| Compound | Space group | Functional | Result |
|---|---|---|---|
| Bi2InLa | No. 123 | r2SCAN+rVV10 | principal component of the electric field gradient at the lanthanum site 1.34 ×10²¹ V/m²; quadrupole asymmetry parameter for lanthanum 0.00; absolute value of eQV_zz/h at the lanthanum nucleus 6.66 MHz; highest nuclear quadrupole resonance frequency of lanthanum 1.43 MHz; principal component of the electric field gradient at the indium site -13.0 ×10²¹ V/m²; quadrupole asymmetry parameter for indium 0.00 |
| ZnPt2Zr2 | No. 127 | r2SCAN | mean atomic volume 18.7 Å3/atom |
| Zn2Sr3Ge2 | No. 12 | r2SCAN | absolute value of eQV_zz/h at the germanium nucleus 63.0 MHz; highest nuclear quadrupole resonance frequency of germanium 10.4 MHz |
| C2H4N4O3S | No. 14 | r2SCAN+rVV10 shifted to the HSE06 gap | direct absorption edge (α = 1 μm⁻¹) 4.78 eV; calculated absorption onset energy minus bandgap 0.41 eV; direct absorption edge (α = 10 μm⁻¹) 5.27 eV; α_direct at λ = 589 nm 0.00 per μm; limiting efficiency of a 0.5-micrometre-thick solar cell based on the direct absorption spectrum 0.0 % |